First-principles data

| Formula | Symmetry | Case | Theory | Volume [Å³/atom] |
|---|---|---|---|---|
| C2HCl5 | Pnma | uniaxial [001] strain of +0.8% | MACE-MPA-0+D3(BJ) (machine-learned potential) | 21.8 |
| Ba4Mg4AsP3O2 | Amm2 | (010) plane strained biaxially by -4.5% | DFT-PBEsol | 20.3 |